revTPSS gives a S_C center (site 3 of 3) in Hf2CN (C2) (1-in-9 replacement) an electronic density of states near the Fermi level (within about 0.4 eV) of 0.225 states/eV per atom.

PBE+rVV10L gives Ge2Si3C3Sn2 (R3m) an electronic density of states near the Fermi level (within about 0.4 eV) of 0.095 states/eV per atom.

rev-vdW-DF2 gives a neutral Se_i center in ordered Hf0.5Zr0.5SeTe (Pm) (supercell of 24 atoms) an electronic density of states near the Fermi level (within about 0.4 eV) of 0.341 states/eV per atom.

LAK gives Ga substituting for Ti in HfTiSe2Te2 (P3m1) (1 in 4) an electronic density of states near the Fermi level (within about 0.4 eV) of 0.205 states/eV per atom.

PBE gives an As_Si center (14-fold site) in ordered Zr0.5Ti0.5GeSi (C2) (1-in-12 replacement) an electronic density of states near the Fermi level (within about 0.4 eV) of 0.329 states/eV per atom.

PBEsol gives hafnium zirconium titanium nitride (HfZrTiN3) (C2) an electronic density of states near the Fermi level (within about 0.4 eV) of 0.386 states/eV per atom.

PBEsol gives intermetallic CaHfNi10 (P6/mmm) an electronic density of states near the Fermi level (within about 0.4 eV) of 1.118 states/eV per atom, a degree of spin polarisation around EF of -22.37 % and a largest local magnetic moment (spin contribution) of 0.290 μB.

PBE predicts that a free-standing 2D crystal of molybdenum rhenium sulfide (MoReS4) (in-plane strain εxx = εyy = +1.6%) has an electronic density of states near the Fermi level (within about 0.4 eV) of 0.456 states/eV per atom.

SCAN predicts that a Mo_V center in VNb2CN2 (P-6m2) (1-in-4 replacement) has an electronic density of states near the Fermi level (within about 0.4 eV) of 0.315 states/eV per atom.

PBE predicts that a Pb_In center in a sheet of indium gallium selenide (InGaSe3) (Pb doping level: 14.3%) has an electronic density of states near the Fermi level (within about 0.4 eV) of 0.114 states/eV per atom.

rSCAN gives beryllium lanthanum arsenide (Be3La2As4) (P-6m2) an electronic density of states near the Fermi level (within about 0.4 eV) of 0.176 states/eV per atom.

r2SCAN predicts that a neutral V_Ge center in GST124 (GeSb2Te4) (R-3m) (supercell of 28 atoms) has an electronic density of states near the Fermi level (within about 0.4 eV) of 0.411 states/eV per atom.

PBEsol gives O substituting for N (site 3 of 3) in Ga3AlN3As (P3m1) (1 in 12) an electronic density of states near the Fermi level (within about 0.4 eV) of 0.149 states/eV per atom.

r2SCAN gives aluminum diboride (AlB2) (P6/mmm) an electronic density of states near the Fermi level (within about 0.4 eV) of 0.121 states/eV per atom.

PBEsol gives a Sb_Nb center in lithium niobium osmium oxide (Li2NbOsO6) (R-3) (1-in-4 replacement) an electronic density of states near the Fermi level (within about 0.4 eV) of 0.399 states/eV per atom and a degree of spin polarisation around EF of 10.85 %.

PBE gives a neutral V_Co center in intermetallic Fe7Co (I4/mmm) (-2.4% biaxial strain in the (001) plane, 32-atom supercell) an electronic density of states near the Fermi level (within about 0.4 eV) of 0.915 states/eV per atom, a degree of spin polarisation around EF of 16.47 %, a total magnetization of the cell of 67.28 μB and a largest local magnetic moment (spin contribution) of 2.342 μB.

PBE predicts that Hf5C2N3 (C2/m) has an electronic density of states near the Fermi level (within about 0.4 eV) of 0.224 states/eV per atom.

LDA gives a Pb_Sb center in ullmannite nickel antimony sulfide (Pb doping level: 25%) an electronic density of states near the Fermi level (within about 0.4 eV) of 0.478 states/eV per atom.

RPBE gives a neutral V_Ir center (site 2 of 2) in rhodium iridium oxide (RhIr3O8) (Cmmm) (supercell of 24 atoms) an electronic density of states near the Fermi level (within about 0.4 eV) of 0.529 states/eV per atom.

PBEsol gives a neutral V_Hf center (next to 3 Ge and 4 Si) in ordered Hf0.5Ti0.5Si0.5Ge0.5 (P1) (supercell of 32 atoms) an electronic density of states near the Fermi level (within about 0.4 eV) of 0.454 states/eV per atom.

LAK gives a Ti_Cr center in A15 trichromium silicide (1-in-24 replacement) an electronic density of states near the Fermi level (within about 0.4 eV) of 0.612 states/eV per atom.

PBEsol predicts that a neutral O_i center in L12 NiPt3 (supercell of 32 atoms) has an electronic density of states near the Fermi level (within about 0.4 eV) of 1.413 states/eV per atom, a degree of spin polarisation around EF of -25.65 % and a largest local magnetic moment (spin contribution) of 0.726 μB.

LDA gives Ga4Al2N5P (P3m1) an electronic density of states near the Fermi level (within about 0.4 eV) of 0.059 states/eV per atom.

r2SCAN predicts that the (10-10) surface plane of hcp gold (P63/mmc) (10.1-Å-thick slab) has an electronic density of states near the Fermi level (within about 0.4 eV) of 0.323 states/eV per atom.